Relaxed structures from a DFT study of these cases:
- Sn on Ga's site with added H near the interface of amorphous HfO2 on amorphous InGaZnO4
- Sn on Ga's site near the interface of amorphous HfO2 on amorphous InGaZnO4

They can include metastable forms and reference structures, such as a clean host or a free molecule. Learned potentials proposed many of the starting structures, and made any amorphous part.

A periodic cell (Ga19HHf40In20O160SnZn20, charge +1, net moment 1 μB), relaxed in r2SCAN:
261
Lattice="11 0 0 0 11 0 0 0 26.3517" pbc="T T T"
O 7.887 1.005 0.062
O 6.078 8.382 0.09
In 1.736 9.31 0.222
O 4.389 5.704 0.438
O 5.198 0.08 0.464
Ga 0.88 4.343 0.723
O 3.447 8.26 0.669
In 9.531 2.169 0.887
O 10.379 5.592 0.878
Zn 5.223 2.025 0.993
O 0.219 7.961 1.115
O 7.616 9.77 1.541
Zn 6.981 7.477 1.582
O 7.185 5.409 1.691
In 4.841 9.557 1.808
In 9.711 9.576 1.837
O 0.763 10.289 1.839
In 1.887 1.038 1.913
Zn 7.259 0.594 2.019
O 0.774 2.847 1.995
O 1.846 5.373 1.988
O 3.67 2.139 2.199
Ga 9.002 5.502 2.224
In 3.646 6.589 2.213
O 6.669 2.418 2.307
O 8.788 7.457 2.268
Ga 0.658 6.775 2.472
O 9.258 0.823 2.608
O 9.234 3.651 2.642
O 5.371 7.745 2.771
O 3.217 10.43 2.841
Zn 2.94 3.763 2.878
Zn 6.203 4.189 2.914
O 1.991 7.827 3.132
O 4.509 4.857 3.443
O 5.865 10.886 3.35
O 10.453 5.934 3.627
Ga 1.623 9.611 3.575
Zn 4.224 0.921 3.719
Zn 8.16 2.435 3.849
In 0.105 3.849 3.797
O 10.332 9.285 3.904
O 1.233 0.597 4.089
O 7.668 5.988 4.505
In 9.121 7.606 4.494
In 10.193 0.368 4.572
O 1.997 3.988 4.573
In 5.791 7.192 4.746
Ga 6.844 10.387 4.801
O 3.676 6.803 4.921
O 6.741 3.268 4.979
O 7.295 8.661 4.957
O 8.162 0.695 5.184
O 10.184 2.605 5.166
O 3.717 1.712 5.389
O 2.058 9.41 5.448
In 3.661 4.785 5.527
Ga 7.257 4.797 5.85
In 2.01 0.603 6.102
Zn 5.405 2.16 6.052
Ga 2.998 7.974 6.118
O 5.953 0.093 6.266
O 5.641 5.592 6.284
O 9.925 7.503 6.444
O 10.949 10.742 6.466
O 4.758 8.46 6.68
Zn 0.4 8.792 6.708
Ga 10.613 3.007 6.919
Ga 7.719 0.968 7.05
O 0.091 4.727 7.308
O 8.338 4.843 7.339
O 1.824 7.377 7.385
Ga 4.878 10.137 7.428
O 3.302 4.414 7.539
Ga 9.767 6.036 7.495
O 0.974 1.891 7.62
O 6.445 2.233 7.681
Zn 5.581 6.948 7.69
O 3.15 10.723 7.731
O 9.166 2.148 7.754
Zn 1.752 5.533 8.025
O 8.453 10.556 7.967
In 10.368 0.351 8.427
O 7.204 7.228 8.657
O 0.628 9.525 8.756
In 7.77 3.456 8.905
O 5.777 10.413 8.976
Zn 2.003 2.249 9.168
Ga 4.2 4.499 9.233
O 4.488 6.431 9.165
O 10.249 6.538 9.241
In 7.557 9.169 9.18
Ga 2.395 9.989 9.282
Zn 5.449 1.345 9.411
O 3.914 2.627 9.56
Ga 10.884 8.214 9.834
O 6.082 4.501 9.964
O 2.427 5.294 10.036
O 3.639 8.913 10.108
O 2.043 0.423 10.326
O 7.063 1.998 10.288
O 9.962 0.915 10.379
Ga 3.169 7.073 10.409
O 9.303 8.939 10.42
O 8.968 3.95 10.6
In 6.339 6.607 10.55
Ga 9.646 5.656 10.767
O 1.337 7.726 10.855
O 1.337 2.72 10.959
O 6.546 8.755 11.032
Ga 4.978 9.743 11.202
O 4.979 0.589 11.251
In 8.183 0.686 11.37
Zn 0.499 0.576 11.525
In 3.341 1.808 11.59
Ga 1.738 4.38 11.606
O 8.232 6.456 11.616
Zn 6.753 3.423 11.689
O 4.508 6.746 11.775
O 0.033 5.159 11.882
O 3.519 3.919 12.15
In 9.861 3.224 12.448
H 2.484 9.565 12.391
In 8.801 8.528 12.457
O 10.809 9.889 12.499
Sn 1.249 8.457 12.836
O 7.907 2.212 12.892
Ga 4.434 5.301 12.88
O 4.711 9.607 13.049
O 7.929 10.523 13.016
O 6.197 4.623 13.113
O 10.795 1.546 13.18
O 10.556 7.427 13.329
O 2.68 1.002 13.385
O 2.16 6.676 13.468
O 1.228 3.885 13.608
Zn 7.844 5.824 13.666
O 7.542 7.707 13.868
Zn 5.933 8.537 13.922
O 9.459 4.609 13.979
Zn 10.183 10.801 14.016
Hf 0.331 5.692 14.143
Zn 3.397 10.344 14.225
Hf 1.432 2.101 14.494
Hf 7.348 0.989 14.616
O 4.332 5.564 14.73
O 1.916 8.844 14.851
O 5.616 2.268 15.06
Hf 5.724 4.256 15.373
Hf 3.104 7.166 15.35
O 8.861 10.891 15.414
O 0.588 0.283 15.513
O 4.845 8.261 15.506
O 7.405 5.202 15.617
O 8.394 2.38 15.709
O 1.729 5.684 15.846
O 6.037 10.838 15.751
O 2.853 2.626 15.883
O 0.059 2.779 15.936
O 10.275 6 15.902
O 3.26 10.801 16.113
Hf 9.221 4.279 16.168
Hf 9.924 1.168 16.578
Hf 4.503 1.282 16.551
Hf 1.305 9.741 16.73
O 7.564 7.852 16.927
Hf 6.036 9.156 17.05
O 10.83 8.249 17.135
O 2.45 7.848 17.206
O 5.432 4.329 17.317
Hf 1.76 3.33 17.52
Hf 0.638 6.407 17.451
O 10.902 4.331 17.675
O 10.344 10.587 17.806
O 8.334 4.615 17.945
O 5.87 1.519 18.038
O 5.173 7.513 18.039
Hf 6.799 6.109 18.134
Hf 9.041 8.689 18.134
O 9.287 1.938 18.331
O 3.471 2.291 18.298
O 7.573 10.106 18.321
O 2.149 10.256 18.414
O 2.13 5.13 18.576
O 4.934 10.053 18.581
O 0.995 1.941 18.681
Hf 3.531 8.522 19.043
Hf 5.24 3.261 19.156
Hf 9.82 3.732 19.297
O 10.604 6.167 19.323
O 8.153 7.164 19.253
Hf 6.293 0.284 19.729
Hf 9.831 0.393 19.677
Hf 2.586 0.83 19.716
O 5.847 5.305 19.699
O 1.674 7.769 19.731
O 10.003 9.084 19.933
O 6.844 2.516 20.192
O 4.572 1.282 20.402
Hf 1.39 5.763 20.38
O 8.639 4.739 20.528
O 8.146 0.069 20.732
O 0.593 0.191 20.679
O 0.404 4.045 20.725
O 4.27 7.614 20.695
O 2.993 9.928 20.654
O 9.73 2.167 20.788
O 4.176 3.842 20.791
Hf 9.271 6.623 20.942
Hf 0.822 9.118 21.068
O 2.291 2.033 21.385
O 6.007 9.951 21.466
Hf 4.68 5.728 21.583
Hf 7.535 3.557 21.766
O 0.157 7.036 21.766
Hf 0.407 2.264 21.899
O 7.948 7.816 21.863
O 2.551 5.925 21.993
Hf 4.136 2.344 22.326
O 6.517 5.22 22.282
Hf 4.201 9.225 22.277
Hf 7.924 9.771 22.343
O 10.101 9.577 22.548
O 2.099 8.676 22.631
O 4.025 0.229 22.85
O 6.171 2.42 22.894
O 8.951 5.602 22.862
O 5.11 7.389 23.115
O 4.165 4.291 23.211
O 8.717 2.897 23.278
O 0.624 0.824 23.466
O 0.419 3.415 23.543
Hf 1.534 6.949 23.459
Hf 7.252 6.725 23.57
O 8.517 0.129 23.971
O 7.29 8.77 24.086
O 3.273 2.132 24.307
Hf 9.694 4.413 24.375
Hf 10.399 10.428 24.367
O 3.974 9.264 24.525
O 6.123 0.296 24.562
Hf 7.316 1.975 24.578
O 0.091 6.02 24.607
O 2.955 6.322 24.707
Hf 4.125 0.243 24.871
O 5.902 5.82 24.89
O 0.6 8.631 24.883
Hf 1.211 2.059 25.021
Hf 4.004 4.334 25.176
O 8.489 6.332 25.26
Hf 4.58 7.397 25.32
O 5.579 3.054 25.731
O 8.254 3.566 25.653
Hf 7.261 10.002 25.762
O 10.787 0.804 25.923
O 10.756 3.337 25.935
Hf 10.15 7.274 25.871
O 9.294 9.259 25.909
O 2.27 3.683 26.026
O 2.383 0.387 26.114
Zn 6.844 4.794 26.249

A periodic cell (Ga19HHf40In20O160SnZn20, charge +1, net moment 1 μB), relaxed in r2SCAN:
261
Lattice="11 0 0 0 11 0 0 0 26.3517" pbc="T T T"
O 7.903 1.052 0.048
O 6.053 8.404 0.082
In 1.724 9.341 0.218
O 4.365 5.712 0.421
O 5.206 0.086 0.465
Ga 0.842 4.343 0.716
O 3.428 8.281 0.66
O 10.353 5.587 0.834
In 9.569 2.121 0.909
Zn 5.242 2.019 1.001
O 0.208 7.954 1.127
O 7.623 9.76 1.523
Zn 6.966 7.484 1.561
O 7.169 5.413 1.661
In 4.855 9.559 1.813
In 1.896 1.035 1.924
In 9.696 9.55 1.854
O 0.761 10.28 1.856
O 0.739 2.823 1.969
O 1.817 5.363 1.996
Zn 7.275 0.578 2.069
O 3.669 2.152 2.21
Ga 8.989 5.482 2.18
In 3.615 6.6 2.164
O 8.762 7.423 2.295
O 6.63 2.397 2.37
Ga 0.645 6.784 2.499
O 9.281 0.798 2.611
O 9.214 3.638 2.616
O 5.336 7.717 2.763
O 3.226 10.438 2.838
Zn 2.961 3.793 2.861
Zn 6.188 4.188 2.852
O 2.002 7.811 3.155
O 5.842 10.834 3.381
O 4.533 4.883 3.463
O 10.442 5.906 3.619
Ga 1.661 9.606 3.579
Zn 4.249 0.94 3.725
In 0.089 3.83 3.774
Zn 8.147 2.421 3.856
O 10.304 9.231 3.921
O 1.246 0.558 4.099
O 1.989 3.925 4.55
In 9.061 7.553 4.493
In 10.186 0.322 4.551
O 7.632 5.883 4.554
In 5.743 7.016 4.689
Ga 6.796 10.282 4.824
O 3.642 6.706 5.018
O 7.207 8.541 4.978
O 10.149 2.551 5.104
O 6.781 3.142 5.088
O 8.141 0.583 5.158
O 3.73 1.724 5.417
O 2.083 9.374 5.472
In 3.623 4.67 5.571
Ga 7.244 4.695 5.92
In 2.033 0.557 6.104
Zn 5.434 2.075 6.11
Ga 2.985 7.923 6.171
O 5.932 0.019 6.303
O 5.592 5.444 6.335
O 9.904 7.452 6.437
O 10.966 10.716 6.436
Zn 0.371 8.764 6.641
Ga 10.61 2.934 6.85
O 4.71 8.424 6.753
Ga 7.737 0.889 7.006
O 0.116 4.659 7.163
O 8.353 4.751 7.394
Ga 9.782 5.944 7.437
O 1.783 7.331 7.418
Ga 4.859 10.091 7.495
O 0.994 1.863 7.576
O 3.197 4.247 7.617
Zn 5.616 6.916 7.633
O 9.186 2.063 7.692
O 6.495 2.121 7.758
O 8.489 10.441 7.845
O 3.172 10.802 7.823
Zn 1.689 5.507 8.054
In 10.362 0.285 8.386
O 7.234 7.139 8.611
O 0.671 9.508 8.695
Zn 2.236 2.643 8.769
In 7.874 3.289 8.989
O 5.852 10.29 9.01
O 4.56 6.318 9.124
In 7.678 9.069 9.096
O 10.457 6.37 9.157
Ga 4.309 4.439 9.252
Ga 2.382 9.992 9.332
Zn 5.566 1.299 9.437
O 4.019 2.591 9.538
Ga 0.011 8.098 9.693
O 3.712 8.82 9.893
O 6.165 4.412 9.999
O 2.438 5.279 10.007
O 9.81 0.839 10.279
Ga 3.223 7.022 10.316
O 9.396 8.659 10.268
O 7.144 1.888 10.443
O 9.201 3.826 10.53
In 6.404 6.521 10.504
O 2.023 0.057 10.739
O 1.464 2.681 10.689
Ga 9.755 5.56 10.684
O 1.452 7.772 10.82
Ga 5.075 9.719 10.894
O 6.661 8.707 10.994
O 4.926 0.503 11.156
Zn 0.421 0.955 11.249
In 3.301 1.679 11.496
Ga 1.76 4.303 11.545
O 8.284 6.271 11.536
In 8.184 0.491 11.632
O 4.526 6.71 11.724
Zn 6.686 3.275 11.754
O 0.119 5.173 11.87
O 3.537 3.876 12.091
In 8.755 8.286 12.306
In 9.794 3.249 12.533
O 9.631 10.148 12.471
H 4.236 8.268 12.608
O 4.343 9.242 12.705
Ga 4.437 5.26 12.848
Sn 1.241 8.517 12.781
O 8.002 2.184 12.98
O 10.951 1.608 13.069
O 6.176 4.551 13.116
O 6.883 10.774 13.215
O 10.582 7.488 13.253
O 2.207 6.806 13.434
O 2.86 1.025 13.453
O 1.302 3.919 13.59
Zn 7.753 5.838 13.657
O 7.398 7.707 13.703
Zn 6.111 9.068 13.861
O 9.478 4.712 13.963
Zn 10.275 10.865 14.026
Hf 0.398 5.737 14.1
Zn 3.449 10.336 14.284
Hf 1.529 2.127 14.476
Hf 7.211 1.099 14.71
O 4.34 5.665 14.681
O 1.968 8.963 14.771
O 5.559 2.38 15.148
Hf 3.162 7.289 15.318
O 4.838 8.519 15.348
O 8.813 0.043 15.35
O 0.558 0.304 15.425
Hf 5.677 4.353 15.421
O 7.372 5.295 15.594
O 8.422 2.549 15.739
O 1.763 5.802 15.794
O 10.317 6.095 15.838
O 2.88 2.73 15.899
O 0.156 2.794 15.922
O 5.938 10.956 15.882
Hf 9.188 4.412 16.149
O 3.179 10.9 16.151
Hf 9.898 1.277 16.538
Hf 4.455 1.357 16.622
Hf 1.282 9.827 16.745
O 7.539 7.919 16.922
Hf 5.997 9.21 17.047
O 2.437 7.971 17.15
O 10.815 8.321 17.122
O 5.416 4.442 17.356
Hf 0.638 6.481 17.407
Hf 1.729 3.384 17.514
O 10.87 4.402 17.623
O 10.332 10.677 17.752
O 8.309 4.734 17.927
O 5.112 7.576 17.969
O 5.86 1.618 18.077
Hf 9.021 8.766 18.123
Hf 6.772 6.195 18.159
O 9.266 2.008 18.311
O 3.444 2.356 18.326
O 7.547 10.174 18.31
O 2.091 10.334 18.438
O 2.1 5.202 18.537
O 4.907 10.127 18.584
O 0.965 2.018 18.701
Hf 3.507 8.599 19.047
Hf 5.233 3.341 19.189
Hf 9.808 3.8 19.273
O 10.585 6.231 19.289
O 8.133 7.259 19.261
Hf 6.288 0.355 19.736
Hf 9.829 0.471 19.652
Hf 2.566 0.904 19.747
O 5.816 5.405 19.719
O 1.658 7.835 19.705
O 10.004 9.186 19.895
O 6.832 2.603 20.222
O 4.562 1.346 20.42
Hf 1.371 5.831 20.355
O 8.604 4.797 20.482
O 8.147 0.129 20.721
O 0.576 0.265 20.687
O 0.38 4.118 20.71
O 4.258 7.689 20.68
O 2.978 9.998 20.655
O 9.718 2.241 20.76
O 4.152 3.906 20.799
Hf 9.258 6.657 20.925
Hf 0.797 9.187 21.063
O 2.275 2.101 21.408
O 6.006 10.005 21.462
Hf 4.663 5.796 21.586
O 0.139 7.086 21.74
Hf 7.56 3.628 21.795
Hf 0.381 2.329 21.903
O 7.964 7.857 21.871
O 2.536 5.983 21.968
Hf 4.139 2.402 22.337
O 6.496 5.273 22.282
Hf 4.189 9.284 22.275
Hf 7.916 9.818 22.335
O 10.112 9.608 22.529
O 2.086 8.726 22.614
O 8.92 5.581 22.831
O 4.026 0.283 22.854
O 6.182 2.489 22.909
O 5.089 7.438 23.101
O 4.147 4.341 23.212
O 8.771 2.89 23.254
Hf 1.524 6.994 23.444
O 0.605 0.869 23.455
O 0.44 3.465 23.547
Hf 7.243 6.768 23.569
O 8.525 0.158 23.952
O 7.267 8.819 24.075
O 3.275 2.176 24.318
Hf 9.691 4.44 24.368
Hf 10.397 10.449 24.358
O 3.966 9.309 24.514
O 6.129 0.339 24.567
Hf 7.352 1.996 24.566
O 0.077 6.055 24.574
O 2.932 6.365 24.697
Hf 4.136 0.284 24.878
O 5.889 5.874 24.881
O 0.606 8.655 24.878
Hf 1.208 2.075 25.016
Hf 3.975 4.352 25.176
O 8.491 6.397 25.225
Hf 4.564 7.436 25.3
O 8.207 3.639 25.578
O 5.545 3.091 25.76
Hf 7.259 10.032 25.777
O 10.816 0.785 25.924
O 10.719 3.318 25.922
Hf 10.153 7.301 25.855
O 9.296 9.276 25.887
O 2.235 3.716 26.02
O 2.395 0.416 26.123
Zn 6.789 4.802 26.228

A periodic cell (Ga19HHf40In20O160SnZn20, charge +1, net moment 1 μB), relaxed in r2SCAN:
261
Lattice="11 0 0 0 11 0 0 0 26.3517" pbc="T T T"
O 7.872 1.02 0.03
O 6.053 8.379 0.073
In 1.716 9.311 0.224
O 4.361 5.7 0.43
O 5.17 0.073 0.456
Ga 0.853 4.338 0.721
O 3.431 8.262 0.666
In 9.507 2.165 0.89
O 10.354 5.587 0.869
Zn 5.225 2.015 0.996
O 0.214 7.956 1.107
O 7.608 9.766 1.518
Zn 6.981 7.506 1.583
O 7.173 5.429 1.688
In 4.834 9.564 1.821
In 9.69 9.579 1.847
O 0.743 10.291 1.833
In 1.877 1.039 1.916
O 0.754 2.843 1.984
O 1.83 5.368 1.982
Zn 7.259 0.585 2.056
O 3.658 2.147 2.192
Ga 8.985 5.513 2.236
In 3.632 6.594 2.211
O 6.644 2.422 2.313
O 8.795 7.466 2.274
Ga 0.651 6.778 2.472
O 9.261 0.832 2.61
O 9.224 3.66 2.641
O 5.359 7.746 2.767
O 3.2 10.435 2.833
Zn 2.941 3.768 2.888
Zn 6.187 4.198 2.894
O 1.988 7.824 3.136
O 4.502 4.882 3.442
O 5.842 10.862 3.389
O 10.454 5.939 3.632
Ga 1.61 9.61 3.578
Zn 4.223 0.93 3.712
Zn 8.139 2.446 3.827
In 0.105 3.857 3.787
O 10.347 9.299 3.913
O 1.236 0.606 4.082
O 7.681 5.998 4.495
In 9.13 7.619 4.499
In 10.198 0.392 4.57
O 1.998 3.996 4.583
In 5.799 7.189 4.733
Ga 6.841 10.389 4.831
O 6.76 3.28 4.99
O 3.683 6.816 4.96
O 7.299 8.662 4.981
O 8.167 0.706 5.185
O 10.214 2.62 5.178
O 3.739 1.731 5.386
In 3.673 4.788 5.533
O 2.057 9.416 5.455
Ga 7.284 4.812 5.848
In 2.023 0.634 6.083
Zn 5.422 2.186 6.055
Ga 3.014 8 6.147
O 5.993 0.105 6.327
O 5.662 5.6 6.296
O 9.944 7.545 6.455
O 10.965 10.777 6.475
O 4.773 8.48 6.72
Zn 0.415 8.829 6.709
Ga 10.657 3.05 6.916
Ga 7.754 1.021 7.04
O 0.112 4.771 7.34
O 8.362 4.901 7.346
Ga 9.796 6.087 7.516
O 1.857 7.433 7.453
Ga 4.896 10.158 7.454
O 1.015 1.93 7.629
O 3.316 4.437 7.565
O 9.2 2.193 7.746
O 6.473 2.275 7.684
Zn 5.621 6.966 7.684
O 3.171 10.758 7.709
Zn 1.772 5.57 8.027
O 8.468 10.625 8.019
In 10.405 0.42 8.423
O 7.239 7.251 8.674
O 0.642 9.576 8.794
In 7.814 3.506 8.896
O 5.749 10.415 9.063
Zn 2.09 2.264 9.152
Ga 4.235 4.519 9.231
O 4.539 6.447 9.195
In 7.639 9.176 9.182
Ga 2.414 10.022 9.246
O 10.306 6.618 9.271
Zn 5.513 1.407 9.398
O 3.977 2.658 9.589
Ga 10.929 8.287 9.901
O 6.101 4.513 10.004
O 2.434 5.34 10.066
O 3.651 8.922 10.063
O 2.222 0.462 10.323
O 7.13 2.041 10.271
O 10.044 0.956 10.394
Ga 3.19 7.09 10.396
O 9.091 3.957 10.543
In 6.347 6.608 10.55
O 9.355 8.992 10.531
Ga 9.692 5.676 10.755
O 1.396 2.722 10.966
O 1.414 7.854 10.963
O 6.587 8.765 11.04
Ga 5.059 9.845 10.96
In 8.213 0.634 11.277
O 5.136 0.623 11.395
Zn 0.639 0.762 11.472
In 3.457 1.824 11.609
Ga 1.744 4.389 11.626
O 8.225 6.394 11.603
Zn 6.692 3.363 11.689
O 4.475 6.8 11.832
O 0.065 5.234 11.913
O 3.53 3.937 12.169
In 9.8 3.22 12.421
In 8.584 8.418 12.423
O 0.326 10.079 12.523
H 4.294 8.354 12.67
O 4.435 9.32 12.839
O 7.896 2.146 12.869
Ga 4.455 5.309 12.894
Sn 1.141 8.363 12.922
O 8.161 10.487 12.984
O 6.177 4.558 13.134
O 10.796 1.599 13.197
O 2.747 1 13.403
O 10.428 7.472 13.39
O 2.116 6.679 13.497
O 1.231 3.907 13.61
Zn 7.768 5.813 13.701
O 7.308 7.658 13.802
Zn 10.156 10.793 13.838
O 9.414 4.597 13.972
Hf 0.268 5.65 14.161
Zn 6.011 8.926 14.153
Zn 3.375 10.35 14.259
Hf 1.428 2.099 14.465
Hf 7.424 0.988 14.59
O 4.299 5.533 14.747
O 1.976 8.9 14.755
O 5.653 2.188 15.098
Hf 5.695 4.205 15.37
Hf 3.094 7.135 15.376
O 6.218 10.518 15.398
O 8.986 10.927 15.36
O 4.74 8.27 15.508
O 0.691 0.324 15.552
O 7.352 5.181 15.64
O 8.415 2.373 15.717
O 2.834 2.691 15.871
O 0.085 2.819 15.921
O 1.665 5.657 15.854
O 10.211 5.992 15.907
O 3.424 10.803 16.131
Hf 9.173 4.268 16.189
Hf 9.993 1.177 16.567
Hf 4.388 1.422 16.585
Hf 1.234 9.729 16.755
O 7.5 7.827 16.924
O 10.773 8.246 17.097
Hf 5.97 9.115 17.052
O 2.371 7.854 17.174
O 5.36 4.223 17.297
Hf 1.696 3.363 17.507
Hf 0.577 6.406 17.459
O 10.83 4.327 17.689
O 10.368 10.576 17.783
O 5.804 1.439 18.007
O 8.269 4.581 17.953
O 5.113 7.459 18.01
Hf 6.753 6.09 18.136
Hf 8.985 8.669 18.128
O 9.254 1.904 18.312
O 3.413 2.315 18.299
O 7.549 10.101 18.276
O 2.14 10.269 18.373
O 0.948 1.936 18.637
O 2.066 5.149 18.569
O 4.936 9.965 18.638
Hf 3.495 8.491 19.055
Hf 5.205 3.233 19.181
O 8.091 7.152 19.249
Hf 9.758 3.692 19.304
O 10.546 6.192 19.312
Hf 6.25 0.24 19.735
Hf 9.792 0.373 19.659
Hf 2.535 0.823 19.722
O 5.798 5.268 19.68
O 1.622 7.77 19.714
O 9.959 9.088 19.902
O 6.818 2.492 20.176
O 4.53 1.275 20.378
Hf 1.328 5.767 20.389
O 8.591 4.719 20.523
O 0.564 0.177 20.649
O 2.951 9.921 20.636
O 8.107 0.04 20.709
O 0.349 4.039 20.704
O 4.224 7.594 20.694
O 9.694 2.135 20.782
O 4.139 3.828 20.798
Hf 9.221 6.603 20.947
Hf 0.769 9.112 21.076
O 2.246 2.034 21.373
O 5.969 9.946 21.468
Hf 4.63 5.716 21.599
Hf 7.481 3.547 21.772
O 0.112 7.027 21.757
Hf 0.364 2.259 21.905
O 7.915 7.814 21.855
O 2.501 5.914 21.99
Hf 4.095 2.334 22.337
O 6.477 5.22 22.272
Hf 4.158 9.221 22.283
Hf 7.892 9.768 22.349
O 10.084 9.569 22.525
O 2.063 8.667 22.614
O 3.989 0.223 22.841
O 6.124 2.411 22.878
O 8.912 5.597 22.853
O 5.073 7.388 23.108
O 4.125 4.29 23.212
O 8.674 2.898 23.272
O 0.597 0.821 23.449
O 0.382 3.414 23.533
Hf 1.5 6.947 23.474
Hf 7.218 6.728 23.572
O 8.499 0.118 23.945
O 7.261 8.767 24.079
O 3.243 2.123 24.298
Hf 9.658 4.414 24.378
Hf 10.371 10.42 24.363
O 3.937 9.262 24.513
O 6.099 0.292 24.554
Hf 7.28 1.98 24.592
O 0.054 6.016 24.6
O 2.924 6.325 24.703
Hf 4.102 0.239 24.875
O 5.871 5.817 24.881
O 0.584 8.618 24.874
Hf 1.182 2.051 25.018
Hf 3.981 4.333 25.184
O 8.462 6.334 25.25
Hf 4.555 7.401 25.328
O 8.217 3.584 25.643
O 5.55 3.042 25.716
Hf 7.245 10.006 25.773
O 10.764 0.789 25.903
O 10.724 3.326 25.928
Hf 10.126 7.273 25.876
O 9.277 9.251 25.885
O 2.237 3.684 26.009
O 2.359 0.39 26.106
Zn 6.83 4.823 26.251
